First-principles data

GaCl (Cmcm) (+0.8% uniaxial strain along [001]) was studied in TM, where its calculated electronic band gap equals 0.2 eV.
Within r²SCAN+SOC, Ta2W4Ru (R-3m) is found to have a calculated electronic band gap of 0.0 eV.
LiZrRhSn (F-43m) (-0.75% biaxial strain in the (001) plane) was studied in TPSSh, where its calculated electronic band gap equals 1.8 eV.
TiGeO4 (Cmmm) was studied in r2SCAN meta-GGA, where its calculated electronic band gap equals 1.7 eV.
ordered Sn0.5Ge2.5C (R3m) was studied in HSE06 hybrid DFT, where its calculated electronic band gap equals 0.0 eV.
HfCuSn (P63mc) (-2% uniaxial strain along [1-100]) was studied in GGA-PBEsol, where its calculated electronic band gap equals 0.0 eV.
Within DFT-LDA, Ca2Mg3CdSb4 (Cm) is found to have a calculated electronic band gap of 0.5 eV.
ScRuRhGa (F-43m) was studied in r2SCAN meta-GGA, where its calculated electronic band gap equals 0.0 eV.
Within HSE06 hybrid DFT, Ba4BiSb3O10 (P1) is found to have a calculated electronic band gap of 3.0 eV.
Within HSE06 hybrid DFT, cubic BN (+1% biaxial strain in the (111) plane, other dimensions held) is found to have a calculated electronic band gap of 5.8 eV. In experiments on unstrained BN (cubic, F-43m), the band gap is 6.4 eV.
Within r2SCAN meta-GGA, ordered InP0.8Sb0.2 (Imm2) (-3.6% biaxial strain in the (100) plane) is found to have a calculated electronic band gap of 0.7 eV.
PbGe3 (Cmcm) was studied in HSE06 hybrid DFT, where its calculated electronic band gap equals 0.0 eV.